- Lu3Hf4Nb3O20 (P-1): PBEsol mass per unit volume 8.91 g/cm3
- tetragonal U3TaN4 (I4/mmm, No. 139): r2SCAN mass per unit volume 14.71 g/cm3, energy relative to competing phases 107 meV atom⁻¹, cohesive energy E_c 6.83 eV/atom, density of states at the Fermi level 1.04 per eV per atom
- monoclinic LiCuO2 (C2/m, No. 12): r2SCAN mass per unit volume 4.58 g/cm3, cohesive energy E_c 4.04 eV/atom
- orthorhombic Co2GaAl4 (Cmcm, No. 63): r2SCAN mass per unit volume 5.20 g/cm3, energy relative to competing phases 23 meV atom⁻¹, cohesive energy E_c 4.16 eV/atom
- orthorhombic LuCoGe3 (Cmmm, No. 65): r2SCAN mass per unit volume 8.67 g/cm3, energy relative to competing phases 19 meV atom⁻¹, cohesive energy E_c 4.57 eV/atom, density of states at the Fermi level 0.50 per eV per atom
- monoclinic KBaLaTeO6 (P21, No. 4): r2SCAN mass per unit volume 5.66 g/cm3, energy relative to competing phases -22 meV atom⁻¹, cohesive energy E_c 5.05 eV/atom
- K3TaMn2P4 (Cm): r2SCAN+rVV10 mass per unit volume 3.53 g/cm3, energy relative to competing phases 136 meV atom⁻¹, cohesive energy E_c 3.82 eV/atom
- rhombohedral Li2Ni4Al3Sn (R3m, No. 160): r2SCAN mass per unit volume 5.90 g/cm3, energy relative to competing phases 88 meV atom⁻¹, cohesive energy E_c 4.05 eV/atom, density of states at the Fermi level 0.42 per eV per atom
- trigonal Rb2PbF6 (P-3m1, No. 164): r2SCAN+rVV10 mass per unit volume 5.39 g/cm3, energy relative to competing phases -58 meV atom⁻¹, cohesive energy E_c 3.80 eV/atom
- tetragonal YNi (I41/amd, No. 141): r2SCAN mass per unit volume 6.08 g/cm3, energy relative to competing phases 9 meV atom⁻¹, cohesive energy E_c 4.75 eV/atom, density of states at the Fermi level 0.81 per eV per atom
- orthorhombic LaFeSi2 (Cmcm, No. 63): r2SCAN mass per unit volume 5.60 g/cm3, energy relative to competing phases 3 meV atom⁻¹, cohesive energy E_c 5.06 eV/atom, density of states at the Fermi level 0.39 per eV per atom
- rhombohedral Li5Fe3S7 (R3, No. 146): r2SCAN+rVV10 mass per unit volume 2.49 g/cm3, energy relative to competing phases 56 meV atom⁻¹, cohesive energy E_c 3.94 eV/atom
- rhombohedral FeSn(BO3)2 (R-3, No. 148): r2SCAN+U mass per unit volume 4.92 g/cm3, energy relative to competing phases -24 meV atom⁻¹
- pyrite-type NiAs2 (Pa-3, No. 205): r2SCAN mass per unit volume 7.29 g/cm3, energy relative to competing phases 18 meV atom⁻¹, cohesive energy E_c 3.73 eV/atom, density of states at the Fermi level 0.22 per eV per atom [lab value: density 7.24 g/cm³ (pyrite, 298 K)]
- antifluorite K2ReCl6: r2SCAN+rVV10 mass per unit volume 3.45 g/cm3, energy relative to competing phases -102 meV atom⁻¹, cohesive energy E_c 3.60 eV/atom [lab value: density 3.34 g/cm³]
- trigonal CsPb2ScO6 (P-31m, No. 162): r2SCAN+rVV10 mass per unit volume 5.65 g/cm3, energy relative to competing phases 82 meV atom⁻¹, cohesive energy E_c 4.63 eV/atom
- monoclinic (Se5S3)(Br2)2 (Cm, No. 8): r2SCAN+D4 mass per unit volume 3.46 g/cm3, energy relative to competing phases 102 meV atom⁻¹
- orthorhombic CsCuZnS2 (Cmme, No. 67): r2SCAN mass per unit volume 4.36 g/cm3, energy relative to competing phases 9 meV atom⁻¹, cohesive energy E_c 3.34 eV/atom [lab value: CsCuZnS2 (phase not stated): density 4.78 g/cm³ (calculated from X-ray cell)]
- monoclinic Ni2SiP3 (Pm, No. 6): LDA mass per unit volume 4.98 g/cm3, density of states at the Fermi level 0.19 per eV per atom
- rhombohedral KNi4Sb2 (R-3m, No. 166): r2SCAN+rVV10 mass per unit volume 6.56 g/cm3, energy relative to competing phases 8 meV atom⁻¹, cohesive energy E_c 3.97 eV/atom, density of states at the Fermi level 0.64 per eV per atom
- tetragonal ScMn4Be8 (I4/mmm, No. 139): r2SCAN mass per unit volume 4.17 g/cm3, energy relative to competing phases 78 meV atom⁻¹, cohesive energy E_c 3.79 eV/atom, density of states at the Fermi level 0.50 per eV per atom
- tetragonal BiSI (I4/m, No. 87): r2SCAN mass per unit volume 4.41 g/cm3, energy relative to competing phases 34 meV atom⁻¹, cohesive energy E_c 2.62 eV/atom [lab value: BiSI (paraelectric phase I, Pnma): density 6.6 g/cm³]
- KPt2 (Fd-3m): PBE mass per unit volume 11.89 g/cm3, cohesive energy E_c 4.17 eV/atom, density of states at the Fermi level 0.41 per eV per atom
- LaPTe (Cmmm): HSE06 mass per unit volume 5.91 g/cm3, energy relative to competing phases 40 meV atom⁻¹